{"compound": "tetragonal CaPd4Bi2", "space_group": "P4_2/mnm", "system": "substitutional Hf impurity at the Ca site (Hf_Ca), 1 in every 4 substituted", "method": "r2SCAN+SOC", "density of states N(E) averaged over approximately EF ± 0.4 eV [states/eV per atom]": 0.489}
{"compound": "hexagonal TiPo", "space_group": "P6_3/mmc", "system": "substitutional Sb impurity at the Po site (Sb_Po), 1 in every 18 substituted", "method": "r²SCAN", "remark": "doubtful: the cells may differ in a second way, such as a distortion that only some of them made, so their differences needn't come from the stated change", "density of states N(E) averaged over approximately EF ± 0.4 eV [states/eV per atom]": 1.021}